Calculated properties

the reaction CH3C(C)O* → CH3CC* + O* on Si-terminated MnP-type RhSi(011) (axes b < a < c) precovered with 15.2 Si per nm², 1.58 nm² cell / r²SCAN+rVV10//rev-vdW-DF2 (remark: not checked against measurements; the surface itself rearranges) / reaction energy (each species adsorbed separately): -0.78 eV
amorphous In-Zn-O with In:Zn = 1:1, O atom (bonded to 2 In and 2 Zn; 3.20 Å from the defect) at interstitial H (charge -1; as a hydroxyl; nearest metals Zn at 2.5 Å, Zn at 2.6 Å, Zn at 2.7 Å, In at 2.9 Å and Zn at 3.2 Å) / HSE06 on r²SCAN geometries (remark: such values missed their lab check; a learned potential made the glass; it may ionize in a larger cell; metals trap two of the electrons, and in HSE06 such forms are almost never as stable as charge +1) / quadrupole coupling C_Q of ¹⁷O: 2.61 MHz
bare Ti(0001) surface, ordered monolayer of the carboxylic acid C13H26O2 (R-COOH → RCOO* + ½ H2, R = dodecyl), packing density 3.85 molecules/nm², 2 per supercell / rev-vdW-DF2 (remark: r2SCAN+rVV10's magnetism here may be an artefact; a carboxylate has bent over, and binds through its carbon too; without spin, though the layer may be magnetic) / number of gauche bonds in the tails: 0 per cell / mean number of bonds to the surface: 9 per molecule / mean bond length from the molecule's O to the surface's Ti: 2.13 Å / mean bond length from the molecule's C to the surface's Ti: 2.38 Å
adsorbed H atom on the Si-terminated CoSi2(111) surface precovered with 5.4 N atoms/nm², A = 1.12 nm² / RPBE//rev-vdW-DF2 (remark: the same calculation in rev-vdW-DF2 missed its lab check on clean surfaces; the surface itself rearranges; the layer rearranges into a lower form than its reference; may include a further rebuilding of the surface; the layer is metastable) / formation energy (against H2(g)): -0.12 eV / change in adsorption energy from the clean surface (positive if weaker): 0.15 eV
reaction RuCp2(g) + 3 Al(C2H5)3(g) → RuAl(s) + 2 AlCp(g) + 6 C2H4(g) + 3 C2H6(g) + 3/2 H2(g) / optB88-vdW//rev-vdW-DF2 (remark: this method missed its lab check, putting depositions too far uphill) / electronic reaction energy: 3.36 eV / reaction free energy with each gas at 1 bar (200 °C): -2.57 eV / reaction free energy with each gas at 1 bar (300 °C): -3.67 eV / reaction free energy with each gas at 1 bar (400 °C): -4.75 eV
amorphous Al2O3 on amorphous InGaZnO4, Zn atom (bonded to 1 H at 1.63 Å and 3 O at 1.97 to 2.03 Å; bonded to the added H; 5.9 Å into the amorphous InGaZnO4 from the interface) at an O vacancy with added 2 H (charge +2; 6.8 Å into the amorphous InGaZnO4 from the interface) in a stack / r²SCAN ΔSCF on HSE06 geometries (remark: atoms' shifts narrowly missed their lab check; one small model of the interface; includes a wider rearrangement of the stack; atoms move off their sites) / core-level Zn 2p binding-energy shift (relative to the same atom without the defect): 0.44 eV
sapphire (Al2O3), molybdenum interstitial, total magnetization (μB): 1 for q = -1, 0 for q = -2 / r2SCAN meta-GGA (remark: one charge is never the lowest (negative U)) / mass-weighted displacement ΔQ between the charge states (-1/-2): 1.29 amu^½ Å / largest displacement of an atom between the charge states (-1/-2): 0.09 Å
Ta(CH3)2(NH2)Cl2(ads) → Ta(CH3)2(NH)Cl2(ads) + H(ads) on ε-TaN(10-11) (N termination) / RPBE//rev-vdW-DF2 (remark: this method puts whole depositions too far uphill; a bond is so stretched that an adsorbate may be little more than its pieces) / reaction energy (each species adsorbed separately): -1.01 eV
aqueous cleavage of the Si-F bond of Si(OSiH3)3-F (a cluster model of fluorinated SiO2) by OH⁻, 1 M etchant, 3 more waters treated explicitly, associative channel / r²SCAN-D4/SMD//B3LYP-D4 (remark: this method missed its lab check; rough, as its top isn't a saddle) / log10 of the Eyring rate per bond in s⁻¹ (25 °C, 1 mol/L of etchant): 6.1
single Ta adatom on hydroxylated monoclinic HfO2(-111), with 2.3 terminal OH and 2.3 bridging OH per nm², incl. any reaction with the surface / r²SCAN+rVV10 (remark: this method missed its lab check; may include a change of the surface itself; it reacts with the surface, and a lower structure may well be missing) / binding energy against the free atom (positive if bound): 4.13 eV
elementary step Ir(cyclo[CCHCHCHCH])(C2H4)2(ads) → Ir(C2H4)2(ads) + cyclo[CCHCHCHCH](ads) on the Ir(100) surface / optB88-vdW//rev-vdW-DF2 (remark: the same calculation in rev-vdW-DF2 missed its lab check; an adsorbate's ring lies on the surface, and has nearly left its metal) / activation barrier from the adsorbed reactant: 0.48 eV
initially clean rutile SnO2(110) with 0.8 O atoms per nm² each replaced by 2 F atoms, cell area 1.29 nm² / r²SCAN+rVV10 (remark: sensitive to the slab's thickness) / number of broken back bonds in the cell: 0
amorphous TiO2, reaction Ti-O + CH3OH → Ti-OCH3 + H-O of one molecule with one Ti-O bond, at one 1.93 Å bond picked for a low product, with the attacked Ti bonded to 5 O, and the leaving O to 2 Ti at an angle of 155° to the bond / rev-vdW-DF2 on r²SCAN+rVV10 geometries (remark: not checked against measurements; a learned potential made the glass; other bonds change too; the search is unsure in glasses with a metal; includes a lasting rearrangement of the glass) / energy of the molecule beside the bond before it reacts (relative to the free gas and the empty glass): -0.07 eV
polar orthorhombic (Pca21) ZrO2 with Ca on 6.25% of the cation sites and Nb on 12.5% of the cation sites, stress-free, one quasi-random Zr26Nb4Ca2O64 cell, uniform polarization reversal with oxygen crossing the cation planes, through Pbcm / DFT-LDA (remark: not checked against measurements) / switching barrier: 122.2 meV per formula unit / energy of the reversed state relative to the start, with the dopants left in place: 4.1 meV per formula unit / spontaneous polarization (half the charge switched along c): 67.9 μC/cm²
CH3C(CH)N adsorbed on Al/Cu-terminated θ-CuAl2(101) / rev-vdW-DF2 (remark: this method missed its lab check; the surface itself rearranges) / formation energy (against CH4(g), NH3(g) and H2(g)): 2.57 eV
InGaZnO4 (amorphous), O atom (bonded to 1 In and 2 Ga; 2.67 Å from the defect) at an O vacancy holding one H (charge -1; as H on metal; the missing O was bonded to 2 In, 1 Ga and 1 Zn; nearest metals In at 1.8 Å, Zn at 1.9 Å, Ga at 2.3 Å, In at 2.6 Å and Zn at 3.0 Å) / LAK on r²SCAN geometries (remark: such values missed their lab check; a learned potential made the glass; it may ionize in a larger cell; metals trap two of the electrons, and in HSE06 such forms are almost never as stable as charge +1) / quadrupole coupling C_Q of ¹⁷O: 5.74 MHz